crystal  system  theory  remark  result
BH$_3$ on clean Ir(111)  coverage 0.98 × 10¹⁴ cm⁻², molecular state  r2SCAN+rVV10  at best metastable, as a reacted form is lower in r2SCAN+rVV10  net Bader charge on the adsorbate 0.03 e; work function change on adsorption -0.35 eV
SiCl$_2$F adsorbate on the silicon-terminated (112) face of tetragonal-phase WSi$_2$  -  rev-vdW-DF2  some starts fell apart, so it may be short-lived  net Bader charge on the adsorbate -0.30 e; work function change on adsorption (one adsorbate per 1.24 nm²) 0.43 eV; highest harmonic wavenumber of the adsorbate 849 cm-1
TiF$_4$(ads) on TiN(111) with NH termination, one NH on every next nitrogen lattice site  coverage 1.08 × 10¹⁴ cm⁻², molecular state  r2SCAN+rVV10  an idealized termination  net Bader charge on the adsorbate -0.37 e; work function change on adsorption 2.33 eV
O-precovered Mo(110) (10.7 O per nm²) with adsorbed CO$_2$  1.12 nm² surface supercell  rev-vdW-DF2  the layer has a lower arrangement that the search missed  net Bader charge on the adsorbate -0.92 e; work function change on adsorption 0.45 eV; highest harmonic wavenumber of the adsorbate 1621 cm-1
HCl adsorbed on the bare a-Al$_2$O$_3$ surface (a = amorphous)  coverage 0.90 × 10¹⁴ cm⁻², molecular state  r2SCAN+rVV10  one small patch, and a learned potential made the glass; at best metastable, as a reacted form is lower in r2SCAN+rVV10  net Bader charge on the adsorbate 0.00 e; vacuum level shift on adsorption -0.05 eV
CHCN/Cu(111)  -  rev-vdW-DF2  -  net Bader charge on the adsorbate -0.85 e; work function change on adsorption (one adsorbate per 0.9 nm²) -0.15 eV; highest harmonic wavenumber of the adsorbate 3052 cm-1
Ru–(cyclic CCHCHCHCHCH) fragment on the Ru(0001) surface  -  rev-vdW-DF2  -  net Bader charge on the adsorbate -0.43 e; work function change on adsorption (one adsorbate per 1.02 nm²) -1.03 eV; highest harmonic wavenumber of the adsorbate 3063 cm-1
EtOH adsorbed on hydroxylated monoclinic HfO2(-111), with 2.3 terminal OH and 2.3 bridging OH per nm²  coverage 0.76 × 10¹⁴ cm⁻², molecular state  r2SCAN+rVV10  -  net Bader charge on the adsorbate 0.01 e; vacuum level shift on adsorption -0.39 eV
CN adsorbed on Rh(111) precovered with 4.0 C per nm²  1.01 nm² cell  rev-vdW-DF2  the layer rearranges into a higher form than its reference, and a lower one may exist  net Bader charge on the adsorbate -0.52 e; work function change on adsorption 0.25 eV; highest harmonic wavenumber of the adsorbate 1791 cm-1
HNMe2 adsorbed on amorphous SiO2 with 2.1 OSiMe3 and 2.1 OH per nm²  coverage 0.69 × 10¹⁴ cm⁻², molecular state  r2SCAN+rVV10  distant slab atoms move, so it may depend on the cell's size; one small patch, and a learned potential made the glass; the surface is metastable, as it has a lower form  net Bader charge on the adsorbate 0.10 e; vacuum level shift on adsorption -0.31 eV
Mo(C6H6)2 adsorbed on Si(100)-(2×1), with one OH and one H on each dimer, and every OH on the same side of the row  coverage 0.85 per nm², intact  r2SCAN+rVV10  the gap nearly closes, so it's sensitive to the cell and method  net Bader charge on the adsorbate 0.07 e; vacuum level shift on adsorption -0.35 eV
CH3N(C)CH2CH2N adsorbed on Al/Ni-terminated NiAl(110)  -  rev-vdW-DF2  -  net Bader charge on the adsorbate -1.93 e; work function change on adsorption (one adsorbate per 0.94 nm²) -1.20 eV; highest harmonic wavenumber of the adsorbate 3038 cm-1
CH$_2$C(CH$_2$)NCHC on δ-Ni$_2$Si(100), Ni-terminated, in the b < a < c axis setting  -  rev-vdW-DF2  the surface itself rearranges  net Bader charge on the adsorbate -1.74 e; work function change on adsorption (one adsorbate per 1.05 nm²) -0.60 eV; highest harmonic wavenumber of the adsorbate 3126 cm-1
benzene adsorbed on amorphous Si3N4 with 4.3 NH2 and 4.3 NH per nm²  coverage 0.86 × 10¹⁴ cm⁻², molecular state  r2SCAN+rVV10  one small patch, and a learned potential made the glass; the surface is metastable, as it has a lower form  net Bader charge on the adsorbate -0.01 e; vacuum level shift on adsorption 0.08 eV
Si(CH$_3$)$_2$(OH)/W(110)  -  rev-vdW-DF2  -  net Bader charge on the adsorbate -0.30 e; work function change on adsorption (one adsorbate per 1.14 nm²) -0.79 eV; highest harmonic wavenumber of the adsorbate 3608 cm-1
MoCl$_5$ on clean monoclinic ZrO$_2$($\bar{1}$11)  coverage 0.75 × 10¹⁴ cm⁻², molecular state  r2SCAN+rVV10  at best metastable, as a reacted form is lower in r2SCAN+rVV10  net Bader charge on the adsorbate -0.45 e; vacuum level shift on adsorption 0.82 eV; magnitude of the adsorbate's Hirshfeld spin moment 1.03 μB
SiHF adsorbed on the Si-terminated C54 TiSi$_2$(111) surface  -  rev-vdW-DF2  -  net Bader charge on the adsorbate -0.16 e; work function change on adsorption (one adsorbate per 1.36 nm²) 0.17 eV; highest harmonic wavenumber of the adsorbate 2105 cm-1
CO2 adsorbed on bare Ge(100), with buckled dimers (p(2×2))  coverage 0.78 per nm², intact  r2SCAN+rVV10  -  net Bader charge on the adsorbate -0.05 e; vacuum level shift on adsorption -0.03 eV
atomic Cl adsorbed on Ni/Si-terminated NiSi(111) precovered with 13.0 Si per nm²  1.16 nm² cell  rev-vdW-DF2  -  net Bader charge on the adsorbate -0.75 e; work function change on adsorption 0.17 eV; highest harmonic wavenumber of the adsorbate 301 cm-1
Al(Me-amd) adsorbed on Al-terminated RuAl(100)  Me-amd: N,N'-dimethylacetamidinate  rev-vdW-DF2  -  net Bader charge on the adsorbate -1.76 e; work function change on adsorption (one adsorbate per 1.07 nm²) -0.02 eV; highest harmonic wavenumber of the adsorbate 2990 cm-1
N$_2$ on free-standing monolayer MoS$_2$ with 1/16 of the top-layer S atoms removed  coverage 0.72 × 10¹⁴ cm⁻², molecular state  r2SCAN+rVV10  -  net Bader charge on the adsorbate -0.02 e; vacuum level shift on adsorption -0.01 eV
BCl$_3$/Si$_{0.5}$Ge$_{0.5}$(100)-p(2×2), bare surface, buckled dimers  coverage 0.82 × 10¹⁴ cm⁻², molecular state  r2SCAN+rVV10  one random arrangement of the alloy; at best metastable, as a reacted form is lower in r2SCAN+rVV10  net Bader charge on the adsorbate -0.08 e; vacuum level shift on adsorption 0.00 eV
adsorbed Ta(HBr)(NH)Br$_4$ on ε-TaN(10$\bar{1}$1) (N termination)  -  rev-vdW-DF2  some starts fell apart, so it may be short-lived  net Bader charge on the adsorbate -1.08 e; work function change on adsorption (one adsorbate per 1.12 nm²) -0.21 eV; highest harmonic wavenumber of the adsorbate 3088 cm-1
Hf(OiPr)4 adsorbed on bare Co(0001)  coverage 0.68 × 10¹⁴ cm⁻², molecular state  r2SCAN+rVV10  -  net Bader charge on the adsorbate -0.15 e; work function change on adsorption -1.34 eV; magnitude of the adsorbate's Hirshfeld spin moment 0.10 μB
Al(CH$_3$)$_3$Cl on Al/Co-terminated CoAl(110)  -  rev-vdW-DF2  some starts fell apart, so it may be short-lived  net Bader charge on the adsorbate -0.54 e; work function change on adsorption (one adsorbate per 0.91 nm²) 0.16 eV; highest harmonic wavenumber of the adsorbate 3084 cm-1
CC(O)CC(CF3)O adsorbed on Al-terminated θ-CuAl2(001)  -  rev-vdW-DF2  the surface itself rearranges  net Bader charge on the adsorbate -3.91 e; work function change on adsorption (one adsorbate per 1.83 nm²) 0.70 eV; highest harmonic wavenumber of the adsorbate 1572 cm-1
ZnCl$_2$ on the hydroxylated (111) surface of cubic bixbyite In$_2$O$_3$, 3.4 bridging OH nm⁻²  coverage 0.56 × 10¹⁴ cm⁻², molecular state  r2SCAN+rVV10  a bond of the surface opens  net Bader charge on the adsorbate -0.09 e; vacuum level shift on adsorption 0.88 eV
Co(tmeda) adsorbed on Co/Si-terminated CoSi(100)  tmeda: tetramethylethylenediamine  rev-vdW-DF2  -  net Bader charge on the adsorbate 0.13 e; work function change on adsorption (one adsorbate per 1.17 nm²) -1.85 eV; highest harmonic wavenumber of the adsorbate 3037 cm-1
ZrCl$_4$ adsorbate on a clean TiO$_2$(101) substrate (anatase phase)  coverage 0.86 × 10¹⁴ cm⁻², molecular state  r2SCAN+rVV10  -  net Bader charge on the adsorbate 0.06 e; vacuum level shift on adsorption 0.90 eV
graphene-adsorbed SiHCl$_3$ (free-standing sheet, no substrate)  coverage 0.77 × 10¹⁴ cm⁻², molecular state  r2SCAN+rVV10  -  net Bader charge on the adsorbate 0.00 e; work function change on adsorption -0.19 eV
octafluorocyclobutane adsorbed on bare Cu2O(111)  coverage 0.81 × 10¹⁴ cm⁻², molecular state  r2SCAN+rVV10  the surface is metastable, as it has a lower form  net Bader charge on the adsorbate -0.07 e; vacuum level shift on adsorption -0.21 eV
CHCCHC on Al/Ir-terminated IrAl(110)  -  rev-vdW-DF2  -  net Bader charge on the adsorbate -1.68 e; work function change on adsorption (one adsorbate per 1.02 nm²) -0.56 eV; highest harmonic wavenumber of the adsorbate 3027 cm-1